Task: estimate the r²SCAN+U+rVV10 result for CsKMo3O10 (Pnma).
Answer: calculated density 4.30 g/cm³ and E_hull (compound itself excluded from the hull) 18 meV per atom